Simulation summary

1. Ti4AuInN2 (No. 187): PET-OMat-S (machine-learned potential) (remark: without LO-TO splitting) highest phonon wavenumber at q = 0 (without LO–TO splitting) 588 cm⁻¹